ZrTiSe2Te2, sheet, +1.5% biaxial strain in its plane | DFT-PBE | mean normal membrane stress (tension positive): 0.983 N/m
ordered W0.5Mo0.5O3, nanosheet, +1.6% biaxial strain in its plane | DFT-PBEsol | mean normal membrane stress (tension positive): 4.787 N/m
ordered HfSe0.75S1.25, nanosheet, +2.4% biaxial strain in its plane | DFT-PBEsol | mean normal membrane stress (tension positive): 2.055 N/m
VSn3S8, nanosheet, +1.5% biaxial strain in its plane | DFT-PBEsol (remark: doubtful) | mean normal membrane stress (tension positive): 1.281 N/m
As, nanosheet, +2% biaxial strain in its plane | DFT (LDA) | mean normal membrane stress (tension positive): 1.610 N/m
WS2, nanosheet, +2% biaxial strain in its plane | DFT-PBE | mean normal membrane stress (tension positive): 2.569 N/m
HfTe5, nanosheet, -1.5% biaxial strain in its plane | DFT-r2SCAN | mean normal membrane stress (tension positive): -1.044 N/m
Hf6S10TeSe, sheet, +3% biaxial strain in its plane | DFT-PBE | mean normal membrane stress (tension positive): 2.400 N/m
NaNbCl6, nanosheet, +3% biaxial strain in its plane | DFT-PBEsol | mean normal membrane stress (tension positive): 0.303 N/m
ZrMo2O8, nanosheet, +2% biaxial strain in its plane | DFT-r2SCAN | mean normal membrane stress (tension positive): 1.664 N/m
Sn2CO2, nanosheet, +3% biaxial strain in its plane | DFT-PBEsol | mean normal membrane stress (tension positive): 3.027 N/m
CuSnO2, nanosheet, +0.75% biaxial strain in its plane | DFT-r2SCAN | mean normal membrane stress (tension positive): 0.868 N/m
ordered Hf0.5Zr0.5TeSe, nanosheet, +1.6% biaxial strain in its plane | DFT-PBE | mean normal membrane stress (tension positive): 0.836 N/m